r2SCAN meta-GGA run on rhombohedral Ca3ZnO (space group R-3m), Al substituting for Zn (AlZn), 1 in 7 finished: energy of substitution = -0.38 eV
HSE06 hybrid DFT run on trigonal HfTi3Al2 (space group P-3m1), Pb substituting for Al (PbAl), 1 in 12 finished: energy of substitution = 0.74 eV
SCAN+rVV10 run on triclinic HfSn3S4Se4 (space group P1), Te substituting for S (TeS) (site 1 of 3), 1 in 12 (remark: doubtful: it includes the strain energy of another functional's geometry) finished: energy of substitution = 1.12 eV
AM05 run on hexagonal MnFe3 (space group P63/mmc), Cr substituting for Fe (CrFe), 1 in 18 (remark: doubtful: it includes the strain energy of another functional's geometry) finished: energy of substitution = 0.23 eV
r2SCAN meta-GGA run on brownmillerite-type dicalcium aluminate, Na substituting for Ca (NaCa), 1 in 8 finished: energy of substitution = 4.62 eV
MACE-MPA-0 (machine-learned potential) run on rhombohedral Ba2BiTaO6 (space group R-3), Mg substituting for Bi (MgBi), 1 in 4 finished: energy of substitution = -2.98 eV
DFT (PBEsol) run on VPt3 (space group Pm-3m), Sr substituting for V, 1 in 8 finished: energy of substitution = 0.69 eV
r2SCAN meta-GGA run on Sc5Fe2Cu (space group Fmmm), Ag substituting for Cu, 1 in 4 finished: energy of substitution = -0.15 eV
r2SCAN meta-GGA run on orthorhombic MgInGaO4 (space group Imma), Si substituting for In (SiIn), 1 in 4 finished: energy of substitution = -0.89 eV
DFT (PBEsol) run on AlB2-type hafnium diboride, Pd substituting for Hf (PdHf), 1 in 8 finished: energy of substitution = 4.83 eV
r2SCAN+rVV10 run on α-PbO (space group P4/nmm), As substituting for Pb, 1 in 16 (remark: doubtful) finished: energy of substitution = 1.47 eV
r2SCAN+D3(BJ)-ATM run on MgSiO3 post-perovskite (space group Cmcm), Br substituting for O (site 2 of 2), 1 in 36 finished: energy of substitution = 11.14 eV
DFT (PBEsol) run on L12 CrPt3 (space group Pm-3m), Co substituting for Cr (CoCr), 1 in 8 (remark: doubtful) finished: energy of substitution = 1.18 eV
HSE06 hybrid DFT run on tetragonal BaPt2Zn2 (space group I4/mmm), K substituting for Ba (KBa), 1 in 5 finished: energy of substitution = 1.87 eV
PET-MAD-S 1.6 (machine-learned potential) run on Pb4SnS5 (space group C2/m), As substituting for S (next to 5 Pb and 1 Sn), 1 in 15 finished: energy of substitution = 1.32 eV
optB88-vdW run on triclinic LiO8 (space group P-1), Na substituting for Li (NaLi), 1 in 4 (remark: doubtful: it includes the strain energy of another functional's geometry) finished: energy of substitution = 0.42 eV
vdW-DF3-opt1 run on tetragonal Mg2WRh3 (space group P4/mmm), Sn substituting for Mg (SnMg), 1 in 8 (remark: doubtful: it includes the strain energy of another functional's geometry) finished: energy of substitution = -0.63 eV
r2SCAN meta-GGA run on antifluorite dimagnesium carbide, Sn substituting for Mg (SnMg), 1 in 32 finished: energy of substitution = 3.58 eV
DFT (PBEsol) run on tetragonal Ru2ZnAl3 (space group P4/mmm), Mg substituting for Zn (MgZn), 1 in 4 finished: energy of substitution = 0.43 eV
r2SCAN+D3(BJ) run on 4Hb-tantalum disulfide, Zn substituting for Ta (ZnTa) (site 2 of 2), 1 in 12 finished: energy of substitution = 3.65 eV
MACE-MPA-0 (machine-learned potential) run on triclinic GeSi7 (space group P1), Sb substituting for Si (SbSi) (site 6 of 14), 1 in 28 finished: energy of substitution = 0.53 eV
MACE-MPA-0 (machine-learned potential) run on Zr3TiN (space group R-3m), Fe substituting for Ti, 1 in 7 finished: energy of substitution = 0.73 eV
r2SCAN meta-GGA run on LaZrNi4Ga2 (space group P-6m2), Pb substituting for Ga, 1 in 8 finished: energy of substitution = 1.30 eV
r2SCAN meta-GGA run on GaSiTe4 (space group I-4), Zn substituting for Ga, 1 in 8 finished: energy of substitution = 0.50 eV
HSE06 hybrid DFT run on Hf3Rh2In3 (space group P-62m), Ir substituting for Rh, 1 in 6 finished: energy of substitution = -0.09 eV
r2SCAN+rVV10 run on cubic Nb6WRh (space group Pm-3), Mn substituting for W (MnW), 1 in 4 finished: energy of substitution = 0.15 eV
r2SCAN meta-GGA run on cubic Cs2ThCl6 (space group Fm-3m), Ba substituting for Cs (BaCs), 1 in 8 finished: energy of substitution = 1.12 eV
r2SCAN+SOC run on RbInAs (space group C2/m), Si substituting for In, 1 in 12 (remark: doubtful: it includes the strain energy of another functional's geometry) finished: energy of substitution = 1.44 eV
PET-OMat-S (machine-learned potential) run on AlB2-type NbB2 (space group P6/mmm), Y substituting for Nb, 1 in 8 finished: energy of substitution = -0.10 eV
r2SCAN meta-GGA run on trigonal SrMn2Sb2 (space group P-3m1), S substituting for Sb (SSb), 1 in 12 finished: energy of substitution = -0.61 eV
r2SCAN+rVV10 run on Ta2Nb3CN4 (space group P-6m2), Mo substituting for Nb (site 2 of 2), 1 in 12 finished: energy of substitution = 1.24 eV
DFT (PBEsol) run on NbMo5Ir2 (space group P-4m2), Ti substituting for Mo (site 1 of 2), 1 in 20 finished: energy of substitution = -1.08 eV